DFT results

Cu2Ga2Te3S (C2), neutral Te vacancy, Te-rich | r2SCAN+rVV10 | E_f: 2.61 eV
Ag4In4(TeO4)(SO4)7 (Cm) | HSE | calculated band gap with SOC: 3.53 eV | mass per unit volume: 4.08 g/cm3 | decomposition energy (negative if stable): 24 meV per atom